{"formula": "one N2 molecule on free-standing monolayer h-BN with a six-atom hole (one ring) whose 6 rim atoms each carry one H", "case": "in its physisorption well", "xc": "r2SCAN+rVV10", "N-N bond length in the molecule [Å]": 1.099, "maximum atomic displacement in the sheet [Å]": 0.21, "total magnetic moment [μB]": 0.00}